{"formula": "ordered In0.5Ga0.5P", "sg": "Cm, no. 8", "xc": "MS2", "calculated widest gap in the density of states around EF [eV]": 1.470, "calculated E_LUMO − E_HOMO [eV]": 1.470, "expt.": "In0.5Ga0.5P (phase not stated): band gap = 1.8 eV"}
{"formula": "α-Sn", "sg": "Fd-3m", "case": "(110) surface, 11.6 Å film, hydrogen-capped", "xc": "DFT (PBE)", "E_surf with the bulk solid and H2 molecules as reference states [J m-2]": 0.482}
{"formula": "Si3CSn2", "sg": "P3m1", "case": "In substituting for Si (next to 1 Si and 3 Sn), 1 in 12", "xc": "r2SCAN meta-GGA", "energy of substitution [eV]": 0.7}
{"formula": "MgV2O6", "sg": "C2/m", "case": "(010) surface, 3.5 Å film", "xc": "LAK", "electron affinity χ [eV]": 5.0}
{"formula": "FeSi-type chromium monosilicide", "case": "(001) slab, 9.1 Å thick", "xc": "r2SCAN meta-GGA", "remark": "doubtful: it includes the strain energy of another functional's geometry", "specific surface energy [J m-2]": 2.3}
{"formula": "K3B2Nb3O12", "sg": "P-62m, no. 189", "xc": "DFT (PBE)", "remark": "doubtful: it includes the strain energy of another functional's geometry", "ΔEf [eV/atom]": -2.5}
{"formula": "delta-AuSn", "sg": "P63/mmc", "case": "(11-20) surface, 8.7 Å film", "xc": "DFT (PBEsol)", "specific surface energy [J m-2]": 0.8}
{"formula": "AlBNSb", "sg": "R3m", "case": "(11-20) surface, 10.2 Å film", "xc": "DFT (PBEsol)", "specific surface energy [J m-2]": 0.5}